Simulation summary

According to r2SCAN meta-GGA, MgVRh in #139 has a net magnetic moment μ of 0.00 μ_B/atom. At the r2SCAN meta-GGA level, Mg5Pd6Al in #71 shows a Drude plasma frequency of 6.92 eV, a root-mean-square Fermi velocity of 8.70 ×10⁵ m/s, a resistivity–mean free path product (ρλ) of 9.29 ×10⁻¹⁶ Ω m², a ħω_p,min of 6.56 eV, a maximum Drude plasma frequency of 7.30 eV and a ρλ along the most favorable axis of 8.54 ×10⁻¹⁶ Ω m². According to r2SCAN meta-GGA, Y4Ru2Pt in #166 has an average Bader charge of Y of 1.49 e, an average Bader charge of Ru of -2.10 e and an average Bader charge of Pt of -1.77 e. According to HSE06 hybrid DFT, Rb4KF5 in #87 has a computed smallest valence-to-conduction band separation at the same k-point of 7.75 eV and a bandgap calculated with spin–orbit coupling (SOC) of 7.70 eV.